DFT-r2SCAN gives Ca2HfZrP4 (space group P2/m) a lowest optical phonon at the zone centre (negative if imaginary) of 88.57 cm⁻¹.
DFT-PBEsol predicts that orthorhombic InGa2Al2P5 (space group Imm2) has a hole mass (harmonic mean over directions) of 0.281 m_e, a shear modulus (Hill average) of 44.65 GPa, a Young's modulus (Hill average) of 113.3 GPa, a Poisson's ratio (Hill average) of 0.269 and a Vickers hardness (empirical estimate) of 6.742 GPa.